DFT results

threefold-coordinated C atom (Si_3≡C•) near the interface of SiO<sub>2</sub> on polar 4H-SiC faces, 0.8 Å into the 4H-SiC from interface 2, the C face, (000-1), of 4H-SiC against SiO2, total charge 0, reaction: C-H + HF → C-F + H2 by r2SCAN meta-GGA (remark: one path at one site in one model; an end point may not be fully relaxed; not checked against measurements) => transition-state energy relative to the isolated neutral passivated site and gas-phase HF 4.78 eV, energy of the final state with respect to the neutral passivated site alone and a free HF molecule 1.92 eV, reaction energy ΔE<sub>r</sub> with non-interacting reactants and non-interacting products 1.86 eV